Computed values

tetragonal Ag₃Ba₂CaSb₄ (P4̄m2, No. 115) by r2SCAN+rVV10 → number of electrons in occupied 5p states per Ba atom 6.0, normalized first moment of the occupied Ba 5p projected density of states about E_F -14.06 eV, number of electrons in occupied 4d states per Ag atom 9.9, normalized first moment of the occupied Ag 4d projected density of states about E_F -4.98 eV, number of electrons in occupied 5s states per Sb atom 1.8, normalized first moment of the occupied Sb 5s projected density of states about E_F -9.27 eV
Mg6Pt5Ag (P2/m) by r2SCAN meta-GGA → number of electrons in occupied 5d states per Pt atom 9.4, normalized first moment of the occupied Pt 5d projected density of states about E_F -3.38 eV, number of electrons in occupied 4d states per Ag atom 9.9, normalized first moment of the occupied Ag 4d projected density of states about E_F -5.64 eV
monoclinic Cu₆MgSr₂Zn (C2/m, No. 12) by r2SCAN meta-GGA → number of electrons in occupied 3d states per Cu atom 9.8, normalized first moment of the occupied Cu 3d projected density of states about E_F -3.06 eV, number of electrons in occupied 3d states per Zn atom 10, normalized first moment of the occupied Zn 3d projected density of states about E_F -7.45 eV
C24H26Cd2N4O10 (P-1) by r2SCAN+rVV10 → number of electrons in occupied 2p states per N atom 3.8, centroid of the occupied N 2p PDOS (E_VBM = 0) -5.10 eV, number of electrons in occupied 1s states per H atom 0.6, centroid of the occupied H 1s PDOS (E_VBM = 0) -5.48 eV, number of electrons in occupied 4d states per Cd atom 10, centroid of the occupied Cd 4d PDOS (E_VBM = 0) -6.56 eV
tetragonal InMn₃Pt₁₂ (P4/mmm, No. 123) by r2SCAN meta-GGA → number of electrons in occupied 5p states per In atom 2.1, normalized first moment of the occupied In 5p projected density of states about E_F -4.79 eV
cubic Al₂NiRu (Fm3̄m, No. 225) by r2SCAN meta-GGA → number of electrons in occupied 3d states per Ni atom 8.9, normalized first moment of the occupied Ni 3d projected density of states about E_F -2.66 eV, number of electrons in occupied 4d states per Ru atom 7.8, normalized first moment of the occupied Ru 4d projected density of states about E_F -2.95 eV, number of electrons in occupied 3p states per Al atom 2.1, normalized first moment of the occupied Al 3p projected density of states about E_F -4.67 eV
Rb2ReBr4F2 (C2/m) by r2SCAN+rVV10 → number of electrons in occupied 2p states per F atom 5.6, centroid of the occupied F 2p PDOS (E_VBM = 0) -4.61 eV
cubic IrPtScZn (F4̄3m, No. 216) by r2SCAN meta-GGA → number of electrons in occupied 3d states per Sc atom 2.0, normalized first moment of the occupied Sc 3d projected density of states about E_F -3.29 eV, number of electrons in occupied 5d states per Ir atom 8.3, normalized first moment of the occupied Ir 5d projected density of states about E_F -2.85 eV, number of electrons in occupied 5d states per Pt atom 9.1, normalized first moment of the occupied Pt 5d projected density of states about E_F -4.02 eV
monoclinic CsS₄SrV (P2₁/m, No. 11) by r2SCAN+rVV10 → number of electrons in occupied 5p states per Cs atom 6.0, centroid of the occupied Cs 5p PDOS (E_VBM = 0) -7.34 eV, number of electrons in occupied 3d states per V atom 3.8, centroid of the occupied V 3d PDOS (E_VBM = 0) -2.34 eV, number of electrons in occupied 3p states per S atom 4.8, centroid of the occupied S 3p PDOS (E_VBM = 0) -1.81 eV
cubic AuMgPtY (F4̄3m, No. 216) by r2SCAN meta-GGA → number of electrons in occupied 4d states per Y atom 2.4, normalized first moment of the occupied Y 4d projected density of states about E_F -2.96 eV, number of electrons in occupied 5d states per Pt atom 9.2, normalized first moment of the occupied Pt 5d projected density of states about E_F -3.06 eV, number of electrons in occupied 5d states per Au atom 9.7, normalized first moment of the occupied Au 5d projected density of states about E_F -5.10 eV
monoclinic AgCuGeSe₃ (Cc, No. 9) by r2SCAN meta-GGA → number of electrons in occupied 4d states per Ag atom 9.8, centroid of the occupied Ag 4d PDOS (E_VBM = 0) -3.80 eV, number of electrons in occupied 3d states per Cu atom 9.8, centroid of the occupied Cu 3d PDOS (E_VBM = 0) -2.02 eV, number of electrons in occupied 4s states per Ge atom 1.4, centroid of the occupied Ge 4s PDOS (E_VBM = 0) -10.02 eV
Pd5CuP (P4/mmm) by r2SCAN meta-GGA → number of electrons in occupied 4d states per Pd atom 9.3, normalized first moment of the occupied Pd 4d projected density of states about E_F -2.88 eV, number of electrons in occupied 3d states per Cu atom 9.8, normalized first moment of the occupied Cu 3d projected density of states about E_F -1.95 eV, number of electrons in occupied 3p states per P atom 3.4, normalized first moment of the occupied P 3p projected density of states about E_F -5.51 eV
orthorhombic KO₁₀P₃Th (P2₁2₁2₁, No. 19) by r2SCAN meta-GGA → number of electrons in occupied 3p states per K atom 6.0, centroid of the occupied K 3p PDOS (E_VBM = 0) -11.30 eV, number of electrons in occupied 6d states per Th atom 1.3, centroid of the occupied Th 6d PDOS (E_VBM = 0) -4.06 eV, number of electrons in occupied 5f states per Th atom 0.6, centroid of the occupied Th 5f PDOS (E_VBM = 0) -2.51 eV
triclinic AsCuO₅Ru (P1̄, No. 2) by r2SCAN meta-GGA → number of electrons in occupied 3d states per Cu atom 9.4, centroid of the occupied Cu 3d PDOS (E_VBM = 0) -2.18 eV, number of electrons in occupied 4d states per Ru atom 6.2, centroid of the occupied Ru 4d PDOS (E_VBM = 0) -2.78 eV, number of electrons in occupied 4s states per As atom 0.6, centroid of the occupied As 4s PDOS (E_VBM = 0) -11.16 eV
rhombohedral Ga₃Li₂O₈Sb (R3̄m, No. 166) by r2SCAN meta-GGA → number of electrons in occupied 5p states per Sb atom 1.1, centroid of the occupied Sb 5p PDOS (E_VBM = 0) -4.14 eV, number of electrons in occupied 2p states per O atom 5.0, centroid of the occupied O 2p PDOS (E_VBM = 0) -2.06 eV
tetragonal CrInO₆Sb (P4₂nm, No. 102) by r2SCAN+U → number of electrons in occupied 5s states per In atom 0.5, centroid of the occupied In 5s PDOS (E_VBM = 0) -5.46 eV, number of electrons in occupied 5p states per In atom 0.7, centroid of the occupied In 5p PDOS (E_VBM = 0) -3.85 eV, number of electrons in occupied 3d states per Cr atom 3.9, centroid of the occupied Cr 3d PDOS (E_VBM = 0) -3.04 eV
LaY4Te6 (Cmcm) by r2SCAN+rVV10 → number of electrons in occupied 5p states per Te atom 4.5, normalized first moment of the occupied Te 5p projected density of states about E_F -4.00 eV
orthorhombic Ag₄AlLa (Cmmm, No. 65) by r2SCAN meta-GGA → number of electrons in occupied 3p states per Al atom 2.7, normalized first moment of the occupied Al 3p projected density of states about E_F -2.67 eV
monoclinic Ac₃O₁₀Re₂ (C2/m, No. 12) by r2SCAN meta-GGA → number of electrons in occupied 6d states per Ac atom 1.0, centroid of the occupied Ac 6d PDOS (E_VBM = 0) -4.45 eV, number of electrons in occupied 5f states per Ac atom 0.4, centroid of the occupied Ac 5f PDOS (E_VBM = 0) -3.86 eV, number of electrons in occupied 5d states per Re atom 4.2, centroid of the occupied Re 5d PDOS (E_VBM = 0) -5.62 eV
Cr2O5 (Cmcm) by r2SCAN+U+rVV10 → number of electrons in occupied 3d states per Cr atom 3.9, centroid of the occupied Cr 3d PDOS (E_VBM = 0) -4.05 eV, number of electrons in occupied 2p states per O atom 4.6, centroid of the occupied O 2p PDOS (E_VBM = 0) -3.54 eV
orthorhombic Ba₂CuO₆Tl₂ (Cmce, No. 64) by r2SCAN+U → number of electrons in occupied 6s states per Tl atom 1.0, centroid of the occupied Tl 6s PDOS (E_VBM = 0) -6.81 eV, number of electrons in occupied 6p states per Tl atom 0.7, centroid of the occupied Tl 6p PDOS (E_VBM = 0) -4.34 eV, number of electrons in occupied 5p states per Ba atom 5.9, centroid of the occupied Ba 5p PDOS (E_VBM = 0) -11.50 eV
NdNiIn (P-62m) by r2SCAN meta-GGA → number of electrons in occupied 5d states per Nd atom 2.3, normalized first moment of the occupied Nd 5d projected density of states about E_F -2.02 eV, number of electrons in occupied 3d states per Ni atom 8.9, normalized first moment of the occupied Ni 3d projected density of states about E_F -1.59 eV, number of electrons in occupied 5s states per In atom 1.2, normalized first moment of the occupied In 5s projected density of states about E_F -5.74 eV
rhombohedral Am₃BiO₁₄Sn₄ (R3̄m, No. 166) by r2SCAN meta-GGA → number of electrons in occupied 6s states per Bi atom 1.8, centroid of the occupied Bi 6s PDOS (E_VBM = 0) -9.81 eV, number of electrons in occupied 6p states per Bi atom 1.2, centroid of the occupied Bi 6p PDOS (E_VBM = 0) -5.59 eV, number of electrons in occupied 6d states per Am atom 1.1, centroid of the occupied Am 6d PDOS (E_VBM = 0) -4.79 eV
Mn4B3 (Pnma) by r2SCAN meta-GGA → number of electrons in occupied 3d states per Mn atom 5.8, normalized first moment of the occupied Mn 3d projected density of states about E_F -2.50 eV, number of electrons in occupied 2p states per B atom 2.7, normalized first moment of the occupied B 2p projected density of states about E_F -4.66 eV
YIr2In7 (I4/mmm) by r2SCAN meta-GGA → number of electrons in occupied 5p states per In atom 1.9, normalized first moment of the occupied In 5p projected density of states about E_F -3.31 eV
monoclinic FeMnTe₄ (C2/m, No. 12) by r2SCAN+rVV10 → number of electrons in occupied 3d states per Mn atom 5.5, normalized first moment of the occupied Mn 3d projected density of states about E_F -3.39 eV, number of electrons in occupied 3d states per Fe atom 6.6, normalized first moment of the occupied Fe 3d projected density of states about E_F -3.05 eV, number of electrons in occupied 5s states per Te atom 1.9, normalized first moment of the occupied Te 5s projected density of states about E_F -11.46 eV
tetragonal MgYZr₂ (P4mm, No. 99) by r2SCAN meta-GGA → number of electrons in occupied 4d states per Y atom 2.4, normalized first moment of the occupied Y 4d projected density of states about E_F -1.14 eV, number of electrons in occupied 4d states per Zr atom 3.1, normalized first moment of the occupied Zr 4d projected density of states about E_F -1.39 eV
triclinic ClCuGaI₃ (P1, No. 1) by r2SCAN+rVV10 → number of electrons in occupied 3d states per Cu atom 9.8, centroid of the occupied Cu 3d PDOS (E_VBM = 0) -0.84 eV, number of electrons in occupied 4s states per Ga atom 1.1, centroid of the occupied Ga 4s PDOS (E_VBM = 0) -7.86 eV, number of electrons in occupied 4p states per Ga atom 1.7, number of electrons in occupied 5p states per I atom 5.2
rhombohedral K₄PuS₈U₃ (R3̄m, No. 166) by r2SCAN+rVV10 → number of electrons in occupied 3p states per K atom 6.0, normalized first moment of the occupied K 3p projected density of states about E_F -15.07 eV, number of electrons in occupied 6d states per U atom 2.1, number of electrons in occupied 5f states per U atom 3.1, normalized first moment of the occupied U 5f projected density of states about E_F -0.82 eV, number of electrons in occupied 6d states per Pu atom 2.0
orthorhombic GaMoO₈Sr₄ (Cmmm, No. 65) by r2SCAN+U → number of electrons in occupied 2p states per O atom 5.1, centroid of the occupied O 2p PDOS (E_VBM = 0) -3.25 eV
La3WO6(BO3) (P63) by r2SCAN meta-GGA → number of electrons in occupied 5d states per La atom 1.1, centroid of the occupied La 5d PDOS (E_VBM = 0) -2.50 eV, number of electrons in occupied 4f states per La atom 0.2, centroid of the occupied La 4f PDOS (E_VBM = 0) -1.46 eV, number of electrons in occupied 5d states per W atom 3.0, centroid of the occupied W 5d PDOS (E_VBM = 0) -3.95 eV
Na2CdZrS4 (P2/m) by r2SCAN meta-GGA → number of electrons in occupied 4d states per Cd atom 10, centroid of the occupied Cd 4d PDOS (E_VBM = 0) -7.72 eV, number of electrons in occupied 4d states per Zr atom 2.5, number of electrons in occupied 3p states per S atom 5.0, centroid of the occupied S 3p PDOS (E_VBM = 0) -2.26 eV